Computed values

* ZrAuIn (F-43m): HSE theoretical band gap 0.69 eV
* nickel aluminate spinel: r²SCAN magnetic moment 0.00 μB per atom
* hexagonal Ba2Ge7Pd12 (12-31) (No. 174): r²SCAN surface energy 0.87 J/m²
* InNb3O9 (P21): a search for hops corrected in HSE06 (with a learned potential, which alone relaxed some or all structures) (remark: here with no correction for the supercell's size) migration barrier for interstitial Cu along the easiest path, by HSE06 1.234 eV
* NiGa31Sb24As8 (Cm): r2SCAN+rVV10 formation energy -0.23 eV per atom
* inverse Heusler CoMn2Si (110): r²SCAN adsorption energy of O by r2SCAN -1.23 eV, adsorption energy of C by r2SCAN 2.00 eV, adsorption energy of C less that of O by r2SCAN 3.228 eV
* rhombohedral Ba3O8Ta2 (No. 166): a search for hops corrected in HSE06 (with a learned potential, which alone relaxed some or all structures) migration barrier for interstitial Cu along the easiest path, by HSE06 0.391 eV
* Ta5NbC4 (C2/m), (001) surface: GGA-PBEsol work function 3.59 eV
* LiSbTe2 (R-3m): r2SCAN+rVV10 shear modulus 22 GPa, Young's modulus 55 GPa
* hexagonal KPZn (0001) (No. 194): r²SCAN (remark: may be polar) surface energy 0.93 J/m²
* cubic Ni4PaPt (No. 216): r²SCAN formation energy -0.54 eV per atom
* weberite-type La3O7Ta: DD-RSH-CAM with spin-orbit coupling theoretical excess of the least direct gap over the band gap by DD-RSH-CAM 0.06 eV
* tetragonal MoNNb (No. 129): r²SCAN bulk modulus 304 GPa
* Dy4S3Br (P63/mmc): r²SCAN (remark: 4f levels left out) theoretical band gap 0.00 eV
* antiperovskite Mn3NZn, double counting: fixed, kelvin: 600: r2SCAN+DMFT at 600 K with a fixed double counting magnetic ions' share of the states at the poorer edge of the gap by DMFT, taken as 0 if there is no gap or a wide band sets it 0.00 %
* orthorhombic K2NiP2 (No. 63): HSE theoretical least direct gap 1.87 eV